First-principles data

We ran transition-state theory on r2SCAN+rVV10 on the reaction C3H8N* + H2O → NMe3 + OH* at a full inhibitor layer of trimethylamine (bound by NMe3 → C3H8N* + ½ H2; 3.2 per nm²) on bare Ru(0001) surface (1.57 nm² cell, gas at 10 Pa) (remark: this method missed its lab check on layers' densities and losses) and found that its base-10 logarithm of the reverse rate coefficient in s⁻¹ at 250 °C is 5.6, its kB T² d ln k_des/dT for the gaseous product at 250 °C is 0.87 eV, its base-10 logarithm of the Arrhenius A factor for release of the gaseous product from the surface, in s⁻¹, at 250 °C is 17.4, its log10(k_des/s⁻¹) of the gaseous product at 250 °C is 9.0 and its log10 γ (γ = reaction probability per collision) at 250 °C is -7.0.